Computed values

According to r2SCAN, Sc6VBi2 [P-62m] has an interband ε2 (0.5 eV) of 24, an interband ε2 (0.75 eV) of 22, an interband ε2 (1 eV) of 22, an interband ε2 (1.25 eV) of 23, an interband ε2 (1.5 eV) of 24 and an interband ε2 (2 eV) of 17. At the r2SCAN level, Zr5MoN6 [C2/m] shows an interband ε2 (3 eV) of 3.6 and an interband ε2 (5 eV) of 4.7. According to r2SCAN, ZrTaSi2As2 [P4mm] has an interband ε2 (3 eV) of 25 and an interband ε2 (5 eV) of 17. According to r2SCAN, Y4AlSi4 [C2/m] has an interband ε2 (3 eV) of 14 and an interband ε2 (5 eV) of 9.4.